Simulation summary

| Crystal | Case | Method | Remark | Result |
|---|---|---|---|---|
| atomic Cl adsorbed on TiN(111), with a full layer of O in the places of the next N | adsorbate density 1.08 nm^-2 | r2SCAN+rVV10 | an idealized termination; a bond of the surface opens | deformation energy of the surface 1.65 eV; interaction energy between the distorted adsorbate and distorted surface -5.18 eV; nonlocal dispersion contribution to the adsorption energy 0.00 eV; change in zero-point vibrational energy on adsorption 0.03 eV; harmonic wavenumber of the highest-frequency adsorbate mode 498 cm-1 |
| trisilylamine adsorbed on amorphous Al2O3 with 7.2 OH per nm² | molecularly adsorbed at 0.90 per nm² | r2SCAN+rVV10 | one small patch, and a learned potential made the glass; the surface is metastable, as it has a lower form | deformation energy of the surface 0.15 eV; molecular deformation energy on adsorption 0.19 eV; interaction energy between the distorted adsorbate and distorted surface -1.15 eV; nonlocal dispersion contribution to the adsorption energy -0.47 eV |
| MgCp2 adsorbed on Si(111), with one H on each top Si atom | coverage 0.87 per nm², intact | r2SCAN+rVV10 | - | deformation energy of the surface 0.00 eV; molecular deformation energy on adsorption 0.00 eV; interaction energy between the distorted adsorbate and distorted surface -0.35 eV; nonlocal dispersion contribution to the adsorption energy -0.31 eV |
| Cl2 adsorbed on hydroxylated monoclinic HfO2(-111), with 2.3 terminal OH and 2.3 bridging OH per nm² | coverage 0.76 per nm², intact | r2SCAN+rVV10 | - | deformation energy of the surface 0.15 eV; molecular deformation energy on adsorption 0.08 eV; interaction energy between the distorted adsorbate and distorted surface -0.99 eV; nonlocal dispersion contribution to the adsorption energy -0.23 eV; change in zero-point vibrational energy on adsorption 0.03 eV; harmonic wavenumber of the highest-frequency adsorbate mode 407 cm-1 |